DFT results

ordered ZrZnIn0.5Ga0.5 in P-6m2, no. 187 was studied in DFT-r2SCAN, where its average volume of zirconium atoms by Bader partitioning equals 16.4 Å3, its average volume of zinc atoms by Bader partitioning equals 17.1 Å3, its average volume of indium atoms by Bader partitioning equals 22.7 Å3 and its average volume of gallium atoms by Bader partitioning equals 20.1 Å3. Within r2SCAN+rVV10, Cu(O2)F2 in C2/m, no. 12 is found to have an average volume of copper atoms by Bader partitioning of 9.7 Å3, an average volume of oxygen atoms by Bader partitioning of 14.2 Å3 and an average volume of fluorine atoms by Bader partitioning of 13.5 Å3. Within r2SCAN+U, silver cobalt fluoride (Ag2CoF6) in P4_2/mnm, no. 136 is found to have an average volume of silver atoms by Bader partitioning of 17.1 Å3, an average volume of cobalt atoms by Bader partitioning of 7.4 Å3 and an average volume of fluorine atoms by Bader partitioning of 13.9 Å3. Within DFT-r2SCAN, the Ni-Pt compound Ni8Pt in I4/mmm, no. 139 is found to have an average volume of nickel atoms by Bader partitioning of 10.5 Å3 and an average volume of platinum atoms by Bader partitioning of 16.3 Å3. Within DFT-r2SCAN, the Ti-Ta-Nb-W compound TiTaNbW in F-43m, no. 216 is found to have an average volume of titanium atoms by Bader partitioning of 11.0 Å3, an average volume of tantalum atoms by Bader partitioning of 18.3 Å3, an average volume of niobium atoms by Bader partitioning of 16.5 Å3 and an average volume of tungsten atoms by Bader partitioning of 22.6 Å3. Within DFT-r2SCAN, strontium copper titanium selenide (Sr2CuTiSe5) in Cmc2_1, no. 36 is found to have an average volume of strontium atoms by Bader partitioning of 18.8 Å3, an average volume of copper atoms by Bader partitioning of 13.9 Å3, an average volume of titanium atoms by Bader partitioning of 10.2 Å3 and an average volume of selenium atoms by Bader partitioning of 31.5 Å3. the Ca-Cu-Zn compound CaCuZn2 in Cmcm, no. 63 was studied in DFT-r2SCAN, where its average volume of calcium atoms by Bader partitioning equals 14.5 Å3, its average volume of copper atoms by Bader partitioning equals 17.8 Å3 and its average volume of zinc atoms by Bader partitioning equals 20.7 Å3. the Sr-In compound Sr5In6 in P-6m2, no. 187 was studied in DFT-r2SCAN, where its average volume of strontium atoms by Bader partitioning equals 24.0 Å3 and its average volume of indium atoms by Bader partitioning equals 40.9 Å3. Within DFT-r2SCAN, V2MoAl in P4/mmm is found to have an average volume of vanadium atoms by Bader partitioning of 12.2 Å3, an average volume of molybdenum atoms by Bader partitioning of 19.6 Å3 and an average volume of aluminum atoms by Bader partitioning of 13.5 Å3. Within DFT-r2SCAN, the Ir-Cr-Al compound Ir2CrAl in P4/mmm, no. 123 is found to have an average volume of iridium atoms by Bader partitioning of 20.3 Å3, an average volume of chromium atoms by Bader partitioning of 9.4 Å3 and an average volume of aluminum atoms by Bader partitioning of 4.1 Å3. Tl5S2Br in I4/mcm, no. 140 was studied in r2SCAN+rVV10, where its average volume of thallium atoms by Bader partitioning equals 28.4 Å3, its average volume of sulfur atoms by Bader partitioning equals 27.2 Å3 and its average volume of bromine atoms by Bader partitioning equals 32.7 Å3. Within r2SCAN+rVV10, C4H7BrINS2 in Cc, no. 9 is found to have an average volume of carbon atoms by Bader partitioning of 8.7 Å3, an average volume of hydrogen atoms by Bader partitioning of 5.9 Å3, an average volume of nitrogen atoms by Bader partitioning of 10.4 Å3, an average volume of sulfur atoms by Bader partitioning of 26.4 Å3, an average volume of iodine atoms by Bader partitioning of 41.6 Å3 and an average volume of bromine atoms by Bader partitioning of 39.0 Å3. La2MnO2Se2 in Cmc2_1, no. 36 was studied in DFT-r2SCAN, where its average volume of lanthanum atoms by Bader partitioning equals 19.9 Å3, its average volume of manganese atoms by Bader partitioning equals 13.6 Å3, its average volume of oxygen atoms by Bader partitioning equals 13.3 Å3 and its average volume of selenium atoms by Bader partitioning equals 32.8 Å3. Within DFT-r2SCAN, strontium silver scandium fluoride (SrAg2ScF8) in P-1, no. 2 is found to have an average volume of silver atoms by Bader partitioning of 16.9 Å3, an average volume of strontium atoms by Bader partitioning of 16.5 Å3, an average volume of scandium atoms by Bader partitioning of 8.3 Å3 and an average volume of fluorine atoms by Bader partitioning of 13.8 Å3. Within DFT-r2SCAN, PrBC in P2_12_12_1, no. 19 is found to have an average volume of praseodymium atoms by Bader partitioning of 20.0 Å3, an average volume of boron atoms by Bader partitioning of 7.9 Å3 and an average volume of carbon atoms by Bader partitioning of 17.5 Å3. calcium lanthanum platinum boride (CaLaPt8B2) in P6/mmm, no. 191 was studied in DFT-r2SCAN, where its average volume of calcium atoms by Bader partitioning equals 13.9 Å3, its average volume of lanthanum atoms by Bader partitioning equals 18.7 Å3, its average volume of platinum atoms by Bader partitioning equals 19.2 Å3 and its average volume of boron atoms by Bader partitioning equals 6.3 Å3.